Relaxed structures from a DFT study of the recoil ejection of Cl from the surface of initially bare Ge(100), with buckled dimers (p(2×2)), then modified (added HCl: 6.3 per nm²)

They can include metastable forms, forms that only their symmetry keeps from distorting, and reference structures, such as a clean host or a free molecule. Many lattices were held, and may come from another functional. Learned potentials proposed many of the starting structures, and made any amorphous part.

A slab (8 Cl, 56 Ge and 24 H atoms), relaxed in r2SCAN with the first 32 atoms held:
88
Lattice="11.3135 0 0 0 11.3135 0 0 0 27.1" pbc="T T F"
H 3.683 0.842 2.007
H 9.322 0.855 2
H 4.815 1.974 2.007
H 10.459 1.992 2
H 0.855 3.665 2
H 6.498 3.683 2.007
H 1.992 4.802 2
H 7.63 4.815 2.007
H 3.665 6.511 2
H 9.34 6.498 2.007
H 4.802 7.649 2
H 10.472 7.63 2.007
H 0.842 9.34 2.007
H 6.511 9.322 2
H 1.974 10.472 2.007
H 7.649 10.459 2
Ge 2.828 0 2.938
Ge 8.485 0 2.938
Ge 0 2.828 2.938
Ge 5.657 2.828 2.938
Ge 2.828 5.657 2.938
Ge 8.485 5.657 2.938
Ge 0 8.485 2.938
Ge 5.657 8.485 2.938
Ge 1.414 1.414 4.353
Ge 7.071 1.414 4.353
Ge 4.243 4.243 4.353
Ge 9.899 4.243 4.353
Ge 1.414 7.071 4.353
Ge 7.071 7.071 4.353
Ge 4.243 9.899 4.353
Ge 9.899 9.899 4.353
Ge 11.308 0.005 5.777
Ge 8.495 2.817 5.765
Ge 2.799 2.856 5.766
Ge 0.02 5.638 5.765
Ge 5.66 5.652 5.769
Ge 2.834 8.479 5.758
Ge 8.46 8.515 5.766
Ge 5.677 11.294 5.765
Ge 4.246 1.424 7.093
Ge 9.898 7.074 7.096
Ge 9.89 1.418 7.226
Ge 7.087 4.228 7.163
Ge 4.237 7.07 7.188
Ge 1.423 9.891 7.159
Ge 1.408 4.25 7.269
Ge 7.066 9.904 7.267
Ge 2.857 0.032 8.508
Ge 5.632 2.803 8.524
Ge 8.509 5.69 8.518
Ge 11.291 8.456 8.521
Ge 8.488 0.033 8.713
Ge 11.276 2.825 8.705
Ge 2.868 5.678 8.675
Ge 5.633 8.443 8.663
Ge 1.426 1.337 9.994
Ge 4.357 4.254 9.999
Ge 7.06 6.966 9.993
Ge 1.377 7.108 10.026
Ge 4.211 9.945 10
Ge 9.99 9.894 10.002
Ge 7.006 1.489 10.078
Ge 9.813 4.303 10.066
H 2.341 2.137 10.928
H 3.507 3.346 10.892
H 7.972 7.83 10.868
H 9.203 8.99 10.962
Ge 7.902 3.411 11.34
Ge 6.13 5.192 11.339
Ge 2.312 9.025 11.251
Ge 0.523 10.807 11.267
Ge 5.58 0.043 11.464
Ge 11.282 5.701 11.463
Cl 1.323 4.309 12.467
Cl 6.953 9.981 12.491
H 5.699 5.623 12.743
H 2.788 0.75 13.164
Cl 11.276 0.033 13.297
Cl 8.529 2.833 13.335
H 10.641 8.534 13.276
Cl 2.856 8.561 13.315
Ge 4.299 0.845 13.387
Ge 10.459 7.015 13.384
Cl 4.701 2.948 13.736
Cl 8.347 6.687 13.71
H 4.774 0.107 14.637
Cl 0.119 6.368 15.179
